First-principles data

1. monoclinic WNbS3Se (space group Pm, No. 6), neutral V_Se defect, 36 atoms per supercell, pure elements as reference: optB88-vdW (remark: doubtful: it includes the strain energy of another functional's geometry) E_form 2.53 eV
2. Nb3Br8, neutral Br vacancy (site 2 of 4) in a sheet, 33-atom cell, Br-rich: HSE06 hybrid DFT (remark: doubtful: it includes the strain energy of another functional's geometry) E_form 3.27 eV
3. rhombohedral ZnPdMgBa (space group R3m, No. 160), neutral V_Ba defect, 32 atoms per supercell, pure elements as reference: DFT (PBEsol) E_form 2.48 eV
4. Ta2NbMoSe8 (space group Imm2), neutral Se vacancy (site 4 of 4), 24-atom cell, from the pure elements: SevenNet-0 (machine-learned potential) (remark: doubtful: it includes the strain energy of another functional's geometry) E_form 2.35 eV
5. Ca2ScPt4Si3 (space group C222), neutral Si vacancy (8-fold site), 30-atom cell, from the pure elements: PET-OMat-S (machine-learned potential) E_form 1.77 eV
6. tetragonal CuTlF3 (space group I4/mcm, No. 140), neutral V_Cu defect, 30 atoms per supercell, pure elements as reference: r2SCAN meta-GGA (remark: doubtful) E_form 2.47 eV
7. tetragonal Pd6ScSb (space group P4/mmm, No. 123), neutral O_i defect, 32 atoms per supercell, pure elements as reference: DFT (PBEsol) E_form 0.38 eV
8. monoclinic TiHf3S7Se (space group Cm, No. 8), neutral V_S defect (site 6 of 7), 36 atoms per supercell, pure elements as reference: r2SCAN+D3(BJ) E_form 3.45 eV
9. monoclinic K2HSBr (space group P2_1/m, No. 11), neutral S_i defect, 40 atoms per supercell, pure elements as reference: PET-MAD-S 1.6 (machine-learned potential) E_form 0.83 eV
10. cubic MoTa3 (space group Fm-3m, No. 225), neutral Mo_Ta defect (next to 4 Mo and 4 Ta), supercell size: 32 atoms, chemical potential limit: Ta-rich: r2SCAN meta-GGA E_form 0.05 eV
11. monoclinic AlGa4Sb5 (space group Cm, No. 8), neutral V_Ga defect (site 2 of 4), 30 atoms per supercell, pure elements as reference: MACE-MPA-0 (machine-learned potential) E_form 1.47 eV
12. orthorhombic Mo3NbTa4 (space group Pmmm, No. 47), neutral V_Ta defect (next to 6 Mo, 2 Nb and 6 Ta), 32 atoms per supercell, pure elements as reference: PET-OMAD-S (machine-learned potential) E_form 4.18 eV
13. tetragonal Cu4Au2Pt (space group I4/mmm, No. 139), neutral Cu_Au defect, 28 atoms per supercell, pure elements as reference: r2SCAN+SOC (remark: doubtful: it includes the strain energy of another functional's geometry) E_form 0.39 eV
14. TiMn3 (space group P3m1), neutral Mn vacancy (site 1 of 5), 36-atom cell, Mn-rich: r2SCAN meta-GGA (remark: doubtful: it includes the strain energy of another functional's geometry) E_form 2.79 eV
15. trigonal BiPt2Te3 (space group P-3m1, No. 164), neutral Te_Bi defect, 36 atoms per supercell, pure elements as reference: AM05 (remark: doubtful: it includes the strain energy of another functional's geometry) E_form -0.31 eV
16. rhombohedral CuLi3Cl4 (space group R3m, No. 160), neutral V_Cu defect, 32 atoms per supercell, pure elements as reference: r2SCAN+rVV10 E_form -0.05 eV
17. monoclinic Sn2Ge3SeTe4 (space group Cm, No. 8), neutral Te_Ge defect (site 2 of 3), 30 atoms per supercell, pure elements as reference: DFT-LDA (remark: doubtful: it includes the strain energy of another functional's geometry) E_form 1.18 eV
18. tetragonal Al8PdTi2 (space group P4/mmm, No. 123), neutral Ti_Pd defect, 44 atoms per supercell, pure elements as reference: r2SCAN meta-GGA (remark: doubtful) E_form 2.94 eV
19. tetragonal InTiZr2 (space group P4/mmm, No. 123), neutral V_In defect, 32 atoms per supercell, pure elements as reference: r2SCAN meta-GGA E_form 3.73 eV
20. cubic GaAgSc2 (space group Fm-3m, No. 225), neutral Ag_Sc defect, 32 atoms per supercell, pure elements as reference: r2SCAN+rVV10 E_form 1.19 eV
21. tetragonal CuPt5Mg2 (space group I4/mmm, No. 139), neutral V_Mg defect, 32 atoms per supercell, pure elements as reference: mBEEF (remark: doubtful: it includes the strain energy of another functional's geometry) E_form 3.67 eV
22. tetragonal dialuminum triselenide (Al2Se3) (space group I4_1md, No. 109), neutral V_Al defect, supercell size: 30 atoms, chemical potential limit: Al-rich: DFT-LDA (remark: doubtful: it includes the strain energy of another functional's geometry) E_form 3.54 eV
23. tetragonal Al6Cu3Ni2Pt (space group P4mm, No. 99), neutral Ni_Cu defect (next to 8 Al, 5 Cu and 1 Ni), 48 atoms per supercell, pure elements as reference: HSE06 hybrid DFT (remark: doubtful: it includes the strain energy of another functional's geometry) E_form -1.25 eV
24. hexagonal Pd3Pt3Ti2 (space group P6_3/mmc, No. 194), neutral Pt_Pd defect, 48 atoms per supercell, pure elements as reference: HSE06 hybrid DFT (remark: doubtful: it includes the strain energy of another functional's geometry) E_form -0.23 eV